We ran rev-vdW-DF2 on Ru(PF3)3 adsorbed on Al-terminated RuAl(100) (remark: some starts fell apart, so it may be short-lived) and found that its closest Ru(ads)–Al(surf) contact is 2.70 Å, its closest P(ads)–Al(surf) contact is 2.96 Å, its maximum Ru-P bond length within the adsorbate is 2.21 Å and its maximum F-P bond length within the adsorbate is 1.61 Å.